Calculated properties

At the PBE+D3(BJ) level, TaTiS<sub>2</sub>Se<sub>2</sub> (space group C2/m, #12) ((100) plane strained biaxially by -1.5%) shows a maximum distance from Ta to its first-shell neighbors of 2.565 Å and an ε<sub>⊥</sub> (normal to the (100) plane) of 0.637 %.
According to PBEsol, Ta<sub>5</sub>NbC<sub>6</sub> (space group Pmmm, #47) ((001) plane strained biaxially by +0.75%) has a maximum distance from Ta to its first-shell neighbors of 2.238 Å and an ε<sub>⊥</sub> (normal to the (001) plane) of -0.447 %.
According to PBEsol, TaMo<sub>5</sub>N<sub>6</sub> (space group C2/m, #12) (at 2 GPa) has a maximum distance from Ta to its first-shell neighbors of 2.173 Å and a volumetric strain of -0.528 %.
At the PBE+D3(BJ) level, GaTaSe<sub>4</sub> (space group P2/m, #10) (+1.5% [001] uniaxial strain) shows a maximum distance from Ta to its first-shell neighbors of 2.610 Å and an average lateral strain of -0.378 %.
At the PBE level, ordered TaAs<sub>0.5</sub>P<sub>0.5</sub> (space group Imm2, #44) shows a maximum distance from Ta to its first-shell neighbors of 2.625 Å.
At the PBEsol level, TaVO<sub>5</sub> (space group P2<sub>1</sub>/m, #11) (+1% [100] uniaxial strain) shows a maximum distance from Ta to its first-shell neighbors of 2.221 Å and an average lateral strain of -0.170 %.
According to PBE, TaNbTe<sub>5</sub> (space group Pm, #6) (at 4 GPa) has a maximum distance from Ta to its first-shell neighbors of 2.833 Å and a volumetric strain of -8.367 %.
According to r2SCAN, TaNbO5 (space group Pm) (at 4.5 GPa) has a maximum distance from Ta to its first-shell neighbors of 2.163 Å and a volumetric strain of -1.980 %.
According to r2SCAN, ordered Ta<sub>0.5</sub>Nb<sub>0.5</sub>N (space group Pmma, #51) (+1% [010] uniaxial strain) has a maximum distance from Ta to its first-shell neighbors of 2.220 Å and an average lateral strain of -0.251 %.
At the r2SCAN level, Ta<sub>3</sub>WN<sub>4</sub> (space group Imm2, #44) ((010) plane strained biaxially by +1%) shows a maximum distance from Ta to its first-shell neighbors of 2.240 Å and an ε<sub>⊥</sub> (normal to the (010) plane) of -0.466 %.
According to PBE, TaNbRu<sub>5</sub>Co (space group Immm, #71) (+3% [100] uniaxial strain) has a maximum distance from Ta to its first-shell neighbors of 2.812 Å and an average lateral strain of -0.845 %.
At the r2SCAN level, orthorhombic Ta₂MoCN₂ (space group Amm2) shows a maximum distance from Ta to its first-shell neighbors of 2.176 Å.
According to LDA, Ta<sub>3</sub>WC<sub>4</sub> (space group C2/c, #15) (+1.6% [100] uniaxial strain) has a maximum distance from Ta to its first-shell neighbors of 2.234 Å and an average lateral strain of -0.388 %.
At the PBE level, WTa<sub>3</sub>O<sub>8</sub> (space group Cmmm, #65) ((001) plane strained biaxially by +3%) shows a maximum distance from Ta to its first-shell neighbors of 2.113 Å and an ε<sub>⊥</sub> (normal to the (001) plane) of -2.073 %.
According to r2SCAN, TaTi<sub>2</sub>Al<sub>6</sub> (space group C222, #21) (at 5 GPa) has a maximum distance from Ta to its first-shell neighbors of 2.855 Å and a volumetric strain of -4.023 %.
According to PBE, La<sub>3</sub>TaO<sub>7</sub> (space group Cmmm, #65) ((001) plane strained biaxially by +1%) has a maximum distance from Ta to its first-shell neighbors of 2.031 Å and an ε<sub>⊥</sub> (normal to the (001) plane) of -0.585 %.
According to r2SCAN, YLuTa2O8 (space group P2) (+1.2% biaxial strain in the (010) plane) has a maximum distance from Ta to its first-shell neighbors of 2.225 Å and an ε<sub>⊥</sub> (normal to the (010) plane) of -1.202 %.
At the PBEsol level, Ta2O5 (space group Pmmn) (+0.75% uniaxial strain along [010]) shows a maximum distance from Ta to its first-shell neighbors of 2.210 Å and an average lateral strain of -0.216 %.
At the r²SCAN+D3(BJ) level, TaMoSn<sub>2</sub>S<sub>8</sub> (space group Pmm2, #25) ((010) plane strained biaxially by +1%) shows a maximum distance from Ta to its first-shell neighbors of 2.481 Å and an ε<sub>⊥</sub> (normal to the (010) plane) of -0.451 %.
At the LDA level, TaNb<sub>2</sub>C<sub>3</sub> (space group Immm, #71) ((001) plane strained biaxially by +1%) shows a maximum distance from Ta to its first-shell neighbors of 2.233 Å and an ε<sub>⊥</sub> (normal to the (001) plane) of -0.635 %.
At the PBE level, KLiTa2O6 (space group Pmm2) (+1.6% uniaxial strain along [010]) shows a maximum distance from Ta to its first-shell neighbors of 2.128 Å and an average lateral strain of -0.367 %.
According to PBE, ZrTaC<sub>2</sub> (space group Pmm2, #25) ((010) plane strained biaxially by -1%) has a maximum distance from Ta to its first-shell neighbors of 2.284 Å and an ε<sub>⊥</sub> (normal to the (010) plane) of 0.559 %.
At the PBEsol level, TaW<sub>2</sub>N<sub>3</sub> (space group Amm2, #38) ((100) plane strained biaxially by +1.5%) shows a maximum distance from Ta to its first-shell neighbors of 2.218 Å and an ε<sub>⊥</sub> (normal to the (100) plane) of -0.914 %.
At the r2SCAN level, Ta<sub>4</sub>WTi<sub>2</sub>C<sub>7</sub> (space group Cm, #8) ((001) plane strained biaxially by -2.4%) shows a maximum distance from Ta to its first-shell neighbors of 2.237 Å and an ε<sub>⊥</sub> (normal to the (001) plane) of 1.528 %.
According to PBEsol, NiTa<sub>2</sub>O<sub>6</sub> (nickel tantalate) (space group P-1, #2) ((001) plane strained biaxially by -2%) has a maximum distance from Ta to its first-shell neighbors of 2.308 Å and an ε<sub>⊥</sub> (normal to the (001) plane) of 1.676 %.
At the PBEsol level, TaW (space group Cmmm) (+2.4% biaxial strain in the (001) plane) shows a maximum distance from Ta to its first-shell neighbors of 2.855 Å and an ε<sub>⊥</sub> (normal to the (001) plane) of -2.417 %.
At the r2SCAN level, AlTaO<sub>4</sub> (aluminum tantalate) (space group C2/m, #12) (-1.5% [010] uniaxial strain) shows a maximum distance from Ta to its first-shell neighbors of 2.284 Å and an average lateral strain of 0.399 %.
At the r2SCAN level, TiNb<sub>2</sub>TaO<sub>8</sub> (space group Pm, #6) ((010) plane strained biaxially by +1.6%) shows a maximum distance from Ta to its first-shell neighbors of 2.045 Å and an ε<sub>⊥</sub> (normal to the (010) plane) of -1.233 %.
At the PBEsol level, TiTaCo3Al3 (space group Pmm2) (at 4.5 GPa) shows a maximum distance from Ta to its first-shell neighbors of 2.762 Å and a volumetric strain of -2.442 %.
At the PBEsol level, TiTaW (space group Imma, #74) (-2.4% [001] uniaxial strain) shows a maximum distance from Ta to its first-shell neighbors of 3.205 Å and an average lateral strain of 0.872 %.
According to r2SCAN, TaReS<sub>2</sub>Te<sub>2</sub> (space group Imm2, #44) ((010) plane strained biaxially by +3%) has a maximum distance from Ta to its first-shell neighbors of 2.402 Å and an ε<sub>⊥</sub> (normal to the (010) plane) of -2.988 %.
According to PBE+D3(BJ), Ta<sub>2</sub>WMoSe<sub>8</sub> (space group Pmm2, #25) has a maximum distance from Ta to its first-shell neighbors of 2.589 Å.